First-principles data

Crystal, Symmetry, Case, Method, E_f [eV/atom], experiment
ZnAlPS, "Pca2_1, no. 29", -, DFT (r2SCAN), -0.86, -
Ag6Re2O8TeSe, "P2_1, no. 4", -, DFT (r2SCAN), -0.94, -
AgBi12In19O48, "P-1, no. 2", -, r2SCANh, -1.46, -
RaCl2, Fm-3m, no spin, r2SCAN+rVV10, -2.94, -
MgBe2Te3, "Cmc2_1, no. 36", -, r2SCAN+rVV10, -0.62, -
Hf4MoC5, "I4/m, no. 87", -, DFT (r2SCAN), -0.84, -
LiScZr15O31, "P1, no. 1", -, DFT (r2SCAN), -3.62, -
Ba4Sb6O19, "Pn-3, no. 201", -, DFT (r2SCAN), -2.10, -
AuScO2, "R-3m, no. 166", -, hybrid DFT (HSE06), -2.32, -
Hf2BSb, P63/mmc, -, DFT (r2SCAN), -0.71, -
As2S3, "Ia-3, no. 206", -, r2SCAN+rVV10, -0.08, "As2S3 (α, orpiment, P21/c): formation enthalpy -85.8 kJ/mol (298.15 K)"
Mg4CoIr6P6, "Im-3m, no. 229", -, DFT (r2SCAN), -0.64, -
GdAl23ZrSi5O48, "Pm, no. 6", -, DFT (r2SCAN), -3.20, -
EuLu6ZrMo12O48, "P1, no. 1", -, DFT (r2SCAN), -2.67, -
Rb15In7Ir8O30, "C2/m, no. 12", -, DFT (r2SCAN), -1.36, -
PbCd3Ti4O12, "R-3, no. 148", -, DFT (r2SCAN), -2.54, -